Computed values

- L12 TaCo3, (111) face, 4.1 Å slab: PBEsol E_surf 3.00 J m-2
- orthorhombic chromium monoboride: r2SCAN mean density of states in a window of roughly ±0.2 eV centred on EF 0.596 states/eV per atom, average electron speed at the Fermi level 3.649 10⁵ m/s
- Cd5HgSe5Te in P3m1, neutral Te-on-Se antisite (site 5 of 5), 36-atom cell: PBEsol average nearest-neighbor outward relaxation at the defect site 0.139 angstrom, max. displacement of host atoms 0.144 angstrom
- L12 hafnium trialuminide in Pm-3m, (111) face, 7.0 Å slab: r2SCAN mean density of states in a window of roughly ±0.2 eV centred on EF 0.426 states/eV per atom
- Ge2SSe, neutral Ge-on-S antisite in a sheet, 36-atom cell: PBEsol geometric thickness (center to center of the outermost atoms) 3.190 angstrom, average nearest-neighbor outward relaxation at the defect site -0.153 angstrom, max. displacement of host atoms 0.412 angstrom
- ordered K0.5Na1.5TeO3 in P-3: PBEsol formation energy -1.50 eV per atom
- barium orthotitanate in I4/mmm, (001) face, 13.5 Å slab: rigid-ion Morse (force field) E_surf 0.63 J m-2
- ordered Mg0.5Zn0.5Te in P3m1, (11-20) face, 6.6 Å slab: PBEsol CBM depth below vacuum 3.41 eV
- alpha-alumina, (0001) face, 6.5 Å slab: r²SCAN+D4 CBM depth below vacuum 1.49 eV [expt.: Al2O3 (phase not stated): electron affinity 1.35 eV]
- ordered In0.5Ga0.25Al0.25As in Pmm2: PBE+D3 mean atomic volume 25.9 Å³/atom
- AuAg in R-3m, (11-20) face, 4.4 Å slab: PBE+rVV10L (remark: doubtful) mean density of states in a window of roughly ±0.2 eV centred on EF 0.298 states/eV per atom
- YMoSe3 in P3m1: PBE+D3(BJ) cell length a 3.940 angstrom, length of lattice vector c 9.514 angstrom, ρ 5.474 g/cm³, mean nearest-neighbour (NN) spacing 2.552 angstrom, mean interlayer distance 9.514 angstrom
- dhcp aluminum, (0001) face, 4.7 Å slab: PBEsol work function 4.20 eV [expt.: Al (fcc, Fm-3m): work function 4.3 eV]
- ordered Cd0.5Zn0.5O in Pm: PBE formation energy -1.11 eV per atom
- ordered Cd0.5Hg0.25Zn0.25S0.5Se0.5 in Aem2: r2SCAN ρ 5.768 g/cm³, mean nearest-neighbour (NN) spacing 2.488 angstrom, cell length a 8.382 angstrom, lattice parameter b 8.270 angstrom, length of lattice vector c 11.84 angstrom, average nearest-neighbor distance around Cd (CN = 4) 2.594 angstrom
- MoPt2Si3 in Pmc21, neutral interstitial B, 24-atom supercell, elemental reference states: vdW-DF-cx (remark: doubtful: it includes the strain energy of another functional's geometry) formation enthalpy 1.96 eV